Calculated properties

Compound, System, Theory, Remark, A_iso(²⁹Si) [MHz], Silicon-29 dipolar hyperfine coupling constant (A∥ − A_iso)/2 [MHz]
silicon (Si), "Al_i, charge +2, spin 1/2, about Td symmetry, nucleus: Si with 4 Si at 2.35 to 2.36 Å, 8.18 Å from the atom with the most spin, mean of 12 alike", hybrid DFT (HSE06), the isotropic part lacks core polarization, -2.46, -0.15